Q: What does rev-vdW-DF2 give for CHCC(C)CC adsorbed on the Ru(10-11) surface?
A: The net Bader charge of the adsorbate is -1.53 e, the adsorbate-induced work function change, one adsorbate per 0.93 nm² is -0.19 eV and the top harmonic vibrational frequency of the adsorbed species is 3055 cm-1.